DFT results

WMoS3Se (P3m1), neutral Mo vacancy, 24-atom cell / PBE+D3(BJ) / average displacement of first-nearest-neighbor atoms away from the defect site -0.053 angstrom / max. displacement of host atoms 0.097 angstrom
Ca4AsSbO (I4mm) / GGA-PBEsol (remark: without LO-TO splitting) / top zone-centre optical mode 378 cm-1
TiHfCN (P4/mmm), (110) surface, 8.9 Å film / GGA-PBEsol / surface energy per unit area 1.5 J m-2
Cu3Au-type Pt3Cd(111) surface, 9.2 Å film / r²SCAN / surface energy per unit area 1.3 J m-2
Ru3IrO8 (Pmmm), point defect Cr_Ru (site 1 of 3), 1 in 6 / PW91 / mean density of states in a window of roughly ±0.4 eV centred on EF 0.570 states/eV per atom / electron spin polarization in an energy window around EF 2.36 % / total magnetic moment per cell 1.472 μB / largest atomic spin magnetic moment 2.197 μB
InGaAlP3(010) surface (Cm), 6.0 Å film / MS2 / electron affinity (EA) 4.8 eV
NaVO2 (C2/m), under +1.5% of biaxial strain in the (001) plane ({0001} on the underlying hexagonal axes) / WC (remark: not the ground state) / theoretical energy of the lowest unoccupied state relative to the highest occupied state 0.000 eV
TaSiAs(100) surface (P4/nmm), 5.2 Å film / GGA-PBEsol / surface energy per unit area 2.2 J m-2